First-principles data

AlGaIn₄N₆ (Pm)
functional: HSE06
calculated band gap: 1.25 eV

P₂Pd (C2/c), [001] axis strained uniaxially by -0.8%
functional: HSE06
calculated band gap: 1.03 eV
experiment: unstrained P2Pd (C2/c): band gap = 0.65 eV

Al₄Co₆NbTa (I4/mmm), (001) biaxial strain, ε = -1.5%
functional: mBEEF
calculated band gap: 0.00 eV

LaAg2Al2 (I4/mmm)
functional: vdW-DF3-opt2
calculated band gap: 0.00 eV

MoZr₅ (C2/m)
functional: SG4
calculated band gap: 0.00 eV

AlCuTa (Imma)
functional: HSEsol
calculated band gap: 0.00 eV

GaHf₂O (R3m)
functional: HISS
calculated band gap: 0.00 eV

F₃Li₃O₃W (R3)
functional: HSE06
calculated band gap: 6.31 eV

F₇KLuY (Amm2)
functional: AK13
calculated band gap: 8.07 eV

Ac₂SSeTe (P3m1)
functional: rVV10
calculated band gap: 2.03 eV

Pb₂SSe₂Sn₂Te (Cm), [010] axis strained uniaxially by -1.6%
functional: LMBJ
remark: doubtful: the cells may differ in a second way, such as a distortion that only some of them made, so their differences needn't come from the stated change
calculated band gap: 0.55 eV

Al₂NP (Cm), [100] axis strained uniaxially by -2%
functional: HSE06
calculated band gap: 0.96 eV